Calculated properties

At the r²SCAN level, a Zn atom (bonded to 5 O; 3.59 Å from the defect) at interstitial H (charge -1; as H on metal; nearest metals Zn at 1.7 Å, In at 1.9 Å, In at 2.7 Å, In at 3.1 Å and In at 3.2 Å) in amorphous In-Zn oxide (In:Zn = 2:1) (remark: not checked against measurements; a learned potential made the glass; usually not the lowest form at this charge; without the cell's charged background, about 0.2 eV higher per unit of positive charge; with the core hole its sign may differ) shows an initial-state Zn 1s core-level binding energy shift relative to the Zn average in the defect-free film of -0.86 eV and a Zn 1s binding energy shift in the initial-state approximation, relative to the same atom without the defect of -0.10 eV.

According to r²SCAN, a Zn atom (bonded to 4 O; 3.70 Å from the defect) (the lower in shift of 2 such) at an O vacancy with one H 2.3 Å away (charge -1; as H on metal; the missing O was bonded to 1 In and 4 Zn; the metals nearest to the vacant site are Zn at 1.5 Å, Zn at 1.7 Å, Zn at 2.0 Å, Zn at 2.4 Å and In at 2.4 Å) in In-Zn-O in the amorphous phase (In:Zn at. ratio 1:5) (remark: not checked against measurements; a learned potential made the glass; it may ionize in a larger cell; metals trap two of the electrons, and in HSE06 such forms are almost never as stable as charge +1; without the cell's charged background, about 0.2 eV higher per unit of positive charge; with the core hole its sign may differ) has an initial-state Zn 1s core-level binding energy shift relative to the Zn average in the defect-free film of 0.07 eV and a Zn 1s binding energy shift in the initial-state approximation, relative to the same atom without the defect of 0.02 eV.